- hexagonal Os [P6$_3$/mmc], vacancy on the Os site at the (0001) I$_2$ SF: r2SCAN (remark: not checked against measurements; the reference site may not be converged) segregation energy (on the site nearest the fault plane, negative if bound) -0.325 eV
- amorphous In-Ga-Zn oxide (In:Ga:Zn = 2:3:1), Zn atom (with a share of the trapped electrons; neighbours O at 1.95, 1.96 and 2.34 Å; nearest metal In at 2.53 Å; 0.93 Å from the defect) at an O vacancy with one H 2.9 Å away (charge -1; as H on metal; the missing O was bonded to 2 In and 2 Ga; the metals nearest to the vacant site are Zn at 0.9 Å, In at 2.2 Å, In at 2.4 Å, Ga at 2.6 Å and Zn at 3.4 Å): LAK on r2SCAN geometries (remark: such values missed their lab check; a learned potential made the glass; metals trap two of the electrons, and in HSE06 such forms are almost never as stable as charge +1; the sign means little, as η is near 1) quadrupole coupling C_Q of ⁶⁷Zn -32.8 MHz, field-gradient asymmetry η 0.95
- Si$_2$Cl$_6$(ad) → 2 SiCl$_3$(ad) on Si-terminated NiSi$_2$(111), precovered with 7.8 Cl per nm², 1.15 nm² cell: r2SCAN+rVV10//rev-vdW-DF2 (remark: the same calculation in rev-vdW-DF2 missed its lab check on clean surfaces' barriers; only an estimate, as no saddle converged) activation barrier from the adsorbed reactant 3.04 eV, energy of the transition state relative to the gas-phase reactant 2.66 eV
- sapphire (Al$_2$O$_3$), Y$_{Al}$–Ca$_{Al}$, charge -1: r2SCAN Bader charge of O (mean over 3 atoms 2.9 Å from the defect's centre) -1.63 e, Bader charge of O (one atom 3.3 Å from the defect's centre) -1.61 e, Bader charge of O (one atom 3.5 Å from the defect's centre) -1.63 e, Bader charge of O (one atom 3.7 Å from the defect's centre) -1.62 e, Bader charge of O (one atom 4.0 Å from the defect's centre) -1.63 e, Bader charge of Al (one atom 4.1 Å from the defect's centre) 2.51 e
- (0001) facet of Ti$_5$Si$_3$, Si/Ti-terminated, with adsorbed CH$_3$O, 1.44 nm² cell: RPBE//rev-vdW-DF2 (remark: not checked against measurements; the surface itself rearranges; the program warned about an electronic state) mean formation energy per adsorbate (9.7 per nm², against CH4(g), H2O(g) and H2(g)) 0.92 eV
- antiferrodistortive SrTiO$_3$, point defect Cd$_{Ti}$, charge -1, spin 1/2, about C1 symmetry, nucleus: Sr with 11 O at 2.45 to 2.96 Å, 2.81 Å from the atom with the most spin: HSE06 (remark: this charge is never the stable one; some of the distortion may be the host's own) quadrupole coupling eQVzz/h of ⁸⁷Sr -32.3 MHz, field-gradient asymmetry η 0.13, net spin on the atom (in its Voronoi cell) -0.004 electrons, net s spin on the atom (in its PAW sphere) -0.002 electrons, net d spin on the atom (in its PAW sphere) -0.004 electrons
- (CH$_3$)$_3$CNH$_2$* → (CH$_3$)$_3$CNH* + H* on Mo(110) precovered with 10.7 F/nm², 1.12 nm² cell: RPBE//rev-vdW-DF2 (remark: the layer has a lower arrangement that the search missed; the layer rearranges into a higher form than its reference, and a lower one may exist) energy of the transition state less that on the clean surface, both relative to the gas 0.21 eV
- transition state 1 for breaking the Sc–O bond of the Sc$_2$O$_3$ model cluster ScF$_2$(H$_2$O)–OSc(OH)$_2$(H$_2$O) by H$_2$O$_2$ in aqueous solution, with the O–O bond of H$_2$O$_2$ staying intact, 3 further explicit waters, etchant at 1 mol/L, a path on which the metal first binds the new group; at this point: Sc-O forms: ωB97M-V/SMD//B3LYP-D4 Sc-O Wiberg bond order (bond to the leaving group) 0.45, intrinsic atomic orbital charge on the central Sc 1.44 e, intrinsic atomic orbital charge on the leaving O -0.85 e, Sc-O Wiberg bond order (forming bond) 0.10